First-principles data

Formula & Symmetry & Case & Theory & Quadrupole coupling eQVzz/h of ¹¹B [MHz] & Net spin on the atom (in its Voronoi cell) [electrons] \\
\hline
BN & F-43m, no. 216 & point defect C_{N}, charge 0, spin 1/2, about C3v symmetry, nucleus: B with 4 N at 1.56 to 1.58 Å, 4.03 Å from the atom with the most spin, mean of 3 alike & r2SCAN on HSE06 geometries & 0.26 & 0.010 \\